DFT results

α-cristobalite SiO₂(101) surface with 4.9 single silanol groups per nm², band of the antisymmetric Hf-N stretch of N bonded to two C and Hf (mixed with the rock of CH3 bonded to N; symmetric N-C stretch of CH3 bonded to N; one mode per cell) at the reacting site after the step Zn-O-H* + Hf(NMe2)4 → Zn-O-Hf(NMe2)3* + HNMe2 (earlier: ZnMe2 binds at O-H and loses Me as CH4, then H2O replaces the grafted group's Me with OH, releasing CH4), cell covering 1.6 square nanometres | rev-vdW-DF2 (remark: such values missed their lab check in r2SCAN+rVV10; the product may have lower forms) | harm. freq. 527 1/cm